Calculated properties

Calculations on Au₂O₆RuSc (space group C2) with r²SCAN yield a formation energy per atom of -1.34 eV per atom.
Calculations on Th$_3$TlC (space group #221) with r²SCAN yield an elastic shear modulus of 52 GPa and a Young modulus of 130 GPa.
Calculations on La$_2$Co$_3$NiB$_4$ (space group #21) with r²SCAN yield a volume of 13.2 A^3/atom.
With r²SCAN, we obtain for Na$_3$PbTi$_2$(CN$_2$)$_6$ (space group #162) a volumetric mass density of 3.34 g cm⁻³, an energy relative to the most stable decomposition products of 70 meV/atom and an energy of cohesion of 5.39 eV per atom.
Calculations on In$_4$C (space group #13) with r²SCAN yield a volume of 23.7 A^3/atom.
Calculations on Li2HgZnI4 (space group I-42m) with r²SCAN yield a formation energy per atom of -0.86 eV per atom.
With r²SCAN+rVV10, we obtain for Mn$_3$AlAs$_3$ (space group #136) a calculated minimum vertical gap between the valence and conduction bands of 0.73 eV.
With r²SCAN, we obtain for SrBi$_2$NiSe$_5$ (space group #143) a net spin moment of 0.00 μB/atom.
With r²SCAN, we obtain for Sr$_3$CdFe$_4$O$_{12}$ (space group #139) a bulk modulus B$_0$ of 167 GPa.
Calculations on the (10-11) surface of ThHf2Fe9 (space group P63/mmc) with r²SCAN yield a surface energy γ of 2.33 J m⁻².
Calculations on Hf$_2$Ti$_2$VMn$_6$Si (space group #164) with r²SCAN yield a volumetric mass density of 8.13 g cm⁻³, an energy relative to the most stable decomposition products of 56 meV/atom, an energy of cohesion of 4.50 eV per atom and a DOS at the Fermi level of 0.70 per eV per atom.
Calculations on Zn$_2$InO$_4$ (space group #12) with r²SCAN (remark: the magnetic order is undecided) yield a largest atom-resolved magnetic moment of 0.33 μ_B, a μ$_{0M}$ of 0.04 T and a magnetic energy difference ΔE = E$_{other}$ − E$_{FM}$ (lowest-energy other order) of 0.0 meV per magnetic atom.
With r²SCAN, we obtain for Ni$_2$Mn$_3$O$_8$ (space group #31) a volumetric mass density of 5.34 g cm⁻³, an energy relative to the most stable decomposition products of 39 meV/atom and an energy of cohesion of 4.98 eV per atom.
Calculations on ZnAl$_2$Si$_2$ (space group #25) with r²SCAN yield a volumetric mass density of 3.36 g cm⁻³, an energy relative to the most stable decomposition products of 33 meV/atom, an energy of cohesion of 3.57 eV per atom and a DOS at the Fermi level of 0.20 per eV per atom.
With r²SCAN, we obtain for AlHf$_3$N$_5$ (space group #12) a volumetric mass density of 9.77 g cm⁻³, an energy relative to the most stable decomposition products of 39 meV/atom and an energy of cohesion of 6.96 eV per atom.
Calculations on LaCoC (space group #14) with r²SCAN yield a bulk modulus B$_0$ of 121 GPa.